According to HSE06, a Ge-on-Al substitution complexed with a N vacancy in AlN (charge +1, spin 1/2, about Cs symmetry) has a N↑ − N↓ summed over all Al atoms of 0.45 electrons, a N↑ − N↓ summed over all Ge atoms of 0.23 electrons and a N↑ − N↓ summed over all N atoms of 0.33 electrons.
According to HSE06, a Si-on-Al substitution complexed with an Y-on-Al substitution in alpha-Al₂O₃ (charge 0, spin 1/2, about C3 symmetry) (remark: this charge is never the stable one) has a N↑ − N↓ summed over all Al atoms of 0.02 electrons, a N↑ − N↓ summed over all O atoms of 0.44 electrons, a N↑ − N↓ summed over all Si atoms of 0.48 electrons and a N↑ − N↓ summed over all Y atoms of 0.06 electrons.
According to DD-PBE0 on HSE06 geometries, Al on Hf's site next to Y on Hf's site in monoclinic HfO2 (P21/c) (charge -1, spin 1/2, about C1 symmetry) (remark: this charge is never the stable one) has a N↑ − N↓ summed over all Al atoms of -0.01 electrons, a N↑ − N↓ summed over all Hf atoms of -0.02 electrons, a N↑ − N↓ summed over all O atoms of 1.02 electrons and a N↑ − N↓ summed over all Y atoms of 0.01 electrons.